Simulation summary

[DFT (r2SCAN)] Mo in Im-3m, no. 229, vacancy-assisted osmium migration, substituting for Mo, as a complex with a vacant Mo site: Bader charge of Os (at the transition state) = -0.93 e, magnetic moment of Os (at the transition state) = 0 μB, relaxation volume (at the transition state) = -7.5 Å³, shortest Os-Mo distance (at the transition state) = 2.64 Å